Computed values

compound; symmetry; system; functional; remark; result
Ag2AlBO4; I-4, No. 82; -; r2SCAN + SOC; "The undoped crystal's own electrons and holes change the coefficient by 10 μV/K or more up to 10¹⁸ per cm³ at 900 K, and the second set's often at heavier doping and lower temperature too. Those values hang on the gap, and on giving electrons and holes the same relaxation time. r2SCAN usually makes a gap too narrow. HSE06 gives these bands a gap of 2.44 eV; The holes are so heavy that they may hop rather than move in bands, which the calculation assumes"; undoped Seebeck coefficient with scattering by density of states (900 K) -649 μV/K
Lu3ScO6; R-3, No. 148; electron carriers; r2SCAN + SOC; -; "Seebeck coefficient at 600 K (doping 1e+18 per cm³) -492 μV/K; Seebeck coefficient at 600 K (doping 1e+19 per cm³) -296 μV/K; Seebeck coefficient at 600 K (doping 1e+20 per cm³) -122 μV/K; Seebeck coefficient at 600 K (doping 1e+21 per cm³) -18 μV/K"
Sc4Ir7Ge6; Im-3m, No. 229; -; r²SCAN; -; "mean on site force constant (Sc) 96 N/m; mean on site force constant (Ir) 217 N/m; mean on site force constant (Ge) 196 N/m"
Ca2LaRuO6; Pc, No. 7; at 600 K; r²SCAN; -; "median free path (heat carriers) 12 nm; median speed (heat carriers) 3.2 km/s; median lifetime (heat carriers) 3.5 ps"
ordered Sn0.5Ge0.5Te; R3m, No. 160; holes; HSE06 + SOC; -; "Seebeck coefficient at 300 K (doping 1e+18 per cm³) -19 μV/K; Seebeck coefficient at 300 K (doping 1e+19 per cm³) 132 μV/K; Seebeck coefficient at 300 K (doping 1e+20 per cm³) 51 μV/K"
Nb5Si3B; P63/mcm; -; r²SCAN; -; "electron phonon coupling lambda 0.47; three lowest branches share of lambda 7 %; superconducting temperature 1.3 K; superconducting temperature anisotropic 1.4 K; superconducting temperature by McMillan's formula 1.5 K; superconducting temperature by Allen and Dynes formula 1.5 K"
NiZrTeO6; P-31c, No. 163; at 300 K; r2SCAN+U; -; "lattice thermal conductivity (a) 4.6 W/(m K); lattice thermal conductivity (b) 4.6 W/(m K); lattice thermal conductivity (c) 4.0 W/(m K)"
Ba6TeSe3S2; C2/m, No. 12; at 300 K; r2SCAN+rVV10; -; "cubic forces at classical thermal displacements percent of harmonic 19; four phonon percent of heat carrying phonons scattering 8; tunnelling percent of conductivity 6"
3R-CuGaO2; -; -; r²SCAN; -; highest polar longitudinal frequency 755 cm-1
Mg4Te3S; Pmn21, No. 31; -; HSE; -; "electronic permittivity 4.73; refractive index 2.18; birefringence 0.034; reflectance below the gap 0.137; electronic polarisability 32.1 Å³ per formula unit"
MgNiW2O8; P1, No. 1; -; r2SCAN+U; -; isochoric specific heat at 298 K 0.374 J/(g K)
ScB4; P4/mbm; -; r²SCAN; -; phonon-limited resistivity at 300 K 34.0 μΩ cm
MgTi4(PO4)6; R-3; -; r²SCAN; -; highest polar longitudinal frequency 1289 cm-1
RbSm(CO3)2; C2/c, No. 15; -; r²SCAN; -; energy of formation -2.31 eV/atom
LiErS2; R-3m, No. 166; -; r²SCAN; -; isochoric specific heat at 298 K 0.386 J/(g K)
Ca2In2S5; P-3m1, No. 164; at 300 K; r2SCAN+rVV10; -; "lattice thermal conductivity 7.7 W/(m K); isotopically pure lattice thermal conductivity 7.8 W/(m K); lattice thermal conductivity in 100 nm grains 5.1 W/(m K); lattice thermal diffusivity 5.1 mm²/s; isochoric heat capacity 1.52 MJ/(m³ K); heat capacity weighted anharmonic linewidth percent of frequency 1.2"